DFT results

| Compound | Symmetry | Case | Method | Calculated bandgap [eV] |
|---|---|---|---|---|
| rhombohedral VGaF6 | R-3 | +1.5% biaxial strain in the (0001) plane | HSE12s | 4.96 |
| monoclinic SnGe3O4 | Pm | - | hybrid DFT (HSE06) | 1.35 |